| Formula | Symmetry | Method | Shear modulus (Hill average) [GPa] | Young's modulus (Hill average) [GPa] | Elastic constant C11 [GPa] | Elastic constant C12 [GPa] | Elastic constant C13 [GPa] |
|---|---|---|---|---|---|---|---|
| In2Ba3O5F2 | I4/mmm, No. 139 | GGA-PBEsol | 36.98 | 98.36 | 155.8 | 88.87 | 64.81 |